DFT results

Formula  Space group  Case  Theory  Cell volume per atom [A^3/atom]
SmCr6Pb4  Amm2  -  DFT (PBE)  21.6
rhombohedral VHfCN  No. 160  -  DFT (PBEsol)  10.2
trigonal Sn₂ZnSeTe₂  No. 156  -  AM05  27.4
SbGa2BN4  Cm  at 5 GPa  PET-OMAD-S (machine-learned potential)  10.6